Crystal, Symmetry, Theory, Softest optical mode frequency at q = 0 (negative if unstable) [cm⁻¹]
CoAg, P6̄m2, SevenNet-l3i5 (machine-learned potential), 90.72